According to MACE-MPA-0 (machine-learned potential), Ga6N2P2SbAs (P1) has a softest optical mode frequency at q = 0 (negative if unstable) of 66.86 1/cm. According to r2SCAN, Ba3As2P4N8O6 (P-1) (uniaxial [001] strain of -2.4%) has a softest optical mode frequency at q = 0 (negative if unstable) of 59.26 1/cm, an ε_∞ (isotropic average) of 3.712 and a direction-averaged n(0) of 1.927. At the rVV10 level, PtO2F2 (P-1) shows a softest optical mode frequency at q = 0 (negative if unstable) of 104.4 1/cm. According to MACE-MPA-0 (machine-learned potential), Ba2Pd3 (Immm) has a softest optical mode frequency at q = 0 (negative if unstable) of 59.95 1/cm.